DFT results

a constant relaxation time in r2SCAN with spin-orbit coupling gives Sr2BeN2 (I4/mmm) (temperature: 300, doping: 20) a Seebeck coefficient with 10²⁰ electrons per cm³ at 300 K from the bands alone of -49 μV/K and a Seebeck coefficient with 10²⁰ holes per cm³ at 300 K from the bands alone of 210 μV/K.
a constant relaxation time in r2SCAN with spin-orbit coupling predicts that KCuZrTe3 (Cmcm, orthorhombic) (temperature: 300, doping: 20) has a Seebeck coefficient with 10²⁰ electrons per cm³ at 300 K from the bands alone of -114 μV/K and a Seebeck coefficient with 10²⁰ holes per cm³ at 300 K from the bands alone of 57 μV/K.